DFT results

With DFT (r2SCAN), we obtain for Ba3TaO6 (C2/m) a density of 6.54 g/cm³, an energy above competing phases of 104 meV/atom, a cohesive energy of 6.03 eV/atom and a states at Fermi level of 0.47 per eV per atom.